Simulation summary

## monoclinic-phase (001) HfO2 on top of a-SiO2, O atom (bonded to 1 Si at 1.64 Å and 2 Hf at 2.15 to 2.19 Å; 2.4 Å from the defect's centre; 0.2 Å into the amorphous SiO2 from the interface) at an O vacancy (charge -1; spin moment 1 μB; 0.5 Å into the monoclinic HfO2 from the interface) in a stack
r2SCAN ΔSCF on HSE06 geometries results
remark: atoms' shifts narrowly missed their lab check; one small model of the interface; the mean of any spin-split line
core-level O 1s binding-energy shift (relative to the same atom without the defect): -0.47 eV

## low-density amorphous structure of InGaZnO4 at 4.75 grams per cubic centimetre, O atom (neighbours Ga at 1.92 Å (which has 4 O), In at 2.19 Å (5 O), In at 2.23 Å (5 O), Zn at 2.23 Å (4 O); 3.85 Å from the defect) at an O vacancy (charge 0; the missing O was bonded to 2 Ga and 1 Zn; nearest metals Ga at 2.1 Å, Ga at 2.4 Å, Zn at 2.6 Å, In at 3.6 Å and In at 3.6 Å)
HSE06 ΔSCF on r2SCAN geometries results
remark: not checked against measurements; a learned potential made the glass
core-level O 1s binding-energy shift (relative to its element's mean in the defect-free film): -0.21 eV

## amorphous In-Zn oxide (In:Zn = 1:3), random atom, defect-free
HSE06 ΔSCF on r2SCAN geometries results
remark: not checked against measurements; a learned potential made the glass
core-level O 1s binding-energy shift (relative to its element's mean in the defect-free film, mean over the 11 sites where it's bonded to 1 In and 3 Zn): 0.01 eV
core-level O 1s binding-energy shift (relative to its element's mean in the defect-free film, mean over the 6 sites where it's bonded to 4 Zn): 0.21 eV
core-level Zn 2p binding-energy shift (relative to its element's mean in the defect-free film, mean over 8 sites): -0.05 eV
core-level Zn 2p binding-energy shift (relative to its element's mean in the defect-free film, lowest of 8 sites): -0.42 eV
core-level Zn 2p binding-energy shift (relative to its element's mean in the defect-free film, highest of 8 sites): 0.22 eV
scatter (1σ) of the core-level Zn 2p binding-energy shift (over 8 sites): 0.23 eV

## amorphous In-Ga-Zn oxide (In:Ga:Zn = 1:2:1), random atom, defect-free
HSE06 ΔSCF on r2SCAN geometries results
remark: not checked against measurements; a learned potential made the glass
core-level O 1s binding-energy shift (relative to its element's mean in the defect-free film, mean over the 3 sites where it's bonded to 1 In, 2 Ga and 1 Zn): 0.57 eV
core-level O 1s binding-energy shift (relative to its element's mean in the defect-free film, mean over the 3 sites where it's bonded to 1 In, 1 Ga and 1 Zn): -0.20 eV
core-level Zn 2p binding-energy shift (relative to its element's mean in the defect-free film, mean over 8 sites): -0.06 eV
core-level Zn 2p binding-energy shift (relative to its element's mean in the defect-free film, lowest of 8 sites): -0.43 eV
core-level Zn 2p binding-energy shift (relative to its element's mean in the defect-free film, highest of 8 sites): 0.21 eV
scatter (1σ) of the core-level Zn 2p binding-energy shift (over 8 sites): 0.22 eV

## Si4O5N2 on Si(001), O atom (bonded to 2 Si at 1.63 to 1.64 Å with an angle of 147°; 2.7 Å from the defect's centre; 2.7 Å into the amorphous Si4O5N2 from the interface) at a Si dangling bond (backed by three Si, a model of the Pb1 centre) with added OH (charge 0; 0.1 Å into the amorphous Si4O5N2 from the interface) in a stack
PBEsol ΔSCF on HSE06 geometries results
remark: atoms' shifts narrowly missed their lab check; one small model of the interface
core-level O 1s binding-energy shift (relative to the same atom without the defect): 0.38 eV
initial-state part of the O 1s shift (relative to the same atom without the defect): 0.44 eV
final-state (screening) part of the O 1s shift (relative to the same atom without the defect): -0.06 eV

## (2×1)-reconstructed Si(100) surface with each dimer atom capped by one H, O atom (in C3H9HfO3; bonded to C and Hf; one of 3 alike) of the adsorbed product of the step Si-H* + Hf(OMe)4 → Si-Hf(OMe)3* + MeOH, adsorption density 0.85 nm⁻²
PBEsol ΔSCF on r2SCAN+rVV10 geometries results
remark: not checked against measurements; the product may have lower forms
core-level O 1s binding-energy shift (relative to O bonded to C and Hf in gaseous Hf(OMe)4): -0.21 eV

## amorphous Ga-Zn oxide (Ga:Zn = 5:1), O atom (of a hydroxyl; neighbours Ga at 1.96 Å (which has 5 O), Ga at 2.02 Å (5 O), Ga at 2.30 Å (5 O); H at 0.974 Å; 0.97 Å from the defect) at interstitial H (charge -1; as a hydroxyl; nearest metals Ga at 2.5 Å, Ga at 2.6 Å, Ga at 2.6 Å, Ga at 2.7 Å and Ga at 2.8 Å)
LAK ΔSCF on r2SCAN geometries results
remark: a learned potential made the glass; metals trap two of the electrons, and in HSE06 such forms are almost never as stable as charge +1; without the cell's charged background, about 0.2 eV higher per unit of positive charge
core-level O 1s binding-energy shift (relative to its element's mean in the defect-free film): 1.79 eV

## hydroxylated α-cristobalite SiO2(101) (single silanols, 4.9 OH/nm²), O atom (in C3H11HfO6Ti; bonded to C and Ti; one of 2 alike) of the adsorbed product of the step Hf-O-H* + Ti(OMe)4 → Hf-O-Ti(OMe)3* + MeOH (earlier: HfCl4 binds at O-H and loses Cl as HCl, then H2O replaces the grafted group's Cl with OH, releasing HCl (three times)), adsorption density 0.61 nm⁻²
HSE06 ΔSCF on r2SCAN+rVV10 geometries results
remark: not checked against measurements; the product may have lower forms
core-level O 1s binding-energy shift (relative to O bonded to C and Ti in gaseous Ti(OMe)4): 0.66 eV